DFT results

DFT (r2SCAN) gives the tetragonal IrCoGa2 (110) surface (space group P4/mmm) (8.3 Å film) a mean nearest-neighbour (NN) spacing of 2.494 angstrom, a distance between the top and bottom atomic planes of the slab of 6.547 angstrom and a smallest interatomic separation of 2.426 angstrom.

HISS gives the neutral Ti self-interstitial in monoclinic TiSnPtS6 (space group Cm) (27-atom cell) a theoretical max. energy gap near E_F of 1.100 eV and a theoretical occupied-unoccupied gap of 0.949 eV.

DFT (PBEsol) predicts that a Hf-for-Ti substitution (site 1 of 2) in D024 TiPd3 (space group P6_3/mmc) (1 in 12) has a density of states N(E) averaged over approximately E_F ± 0.4 eV of 0.473 states/eV per atom.

r2SCAN+SOC gives BaMg2Ag4Zn (space group R-3m) a density of states N(E) averaged over approximately E_F ± 0.4 eV of 0.407 states/eV per atom.

LDA+U gives a Cu-for-Hf substitution in OII-HfO2 (25% Cu) a cell spin magnetic moment of 1.085 Bohr magnetons and a largest single-site spin moment (m_max) of 0.566 Bohr magnetons.

DFT (PBEsol) predicts that Ge substituting for Al in Ti5Al2C3 (space group R-3m) (1 in 8) has an energy of substitution of -0.72 eV.

AM05 predicts that a Sc-for-Pt substitution in trigonal Pt2Al3 (space group P-3m1) (1 in 18) has a density of states N(E) averaged over approximately E_F ± 0.4 eV of 0.240 states/eV per atom.

DFT (r2SCAN) gives hexagonal Au2Bi3 (space group P6_3/mmc) a density of states N(E) averaged over approximately E_F ± 0.4 eV of 0.378 states/eV per atom.

HISS+SOC gives the zincblende BePo (110) surface (6.2 Å film) an ionization energy of 5.05 eV.

DFT (r2SCAN) gives the tetragonal double perovskite Cs2AgAuCl6 (100) surface (10.8 Å film) an electron affinity (EA) of 5.29 eV.

PBEsol+DMFT predicts that an Al-for-Ga substitution in rhombohedral Sr2RuGa (space group R3m) (25% Al) has a largest persistent d-electron local moment in the paramagnet of 0.120 Bohr magnetons and a maximum short-time (τ = 0) d-shell moment of 1.385 Bohr magnetons.

AM05 predicts that L21 VNi2Ga has a density of states N(E) averaged over approximately E_F ± 0.4 eV of 1.072 states/eV per atom.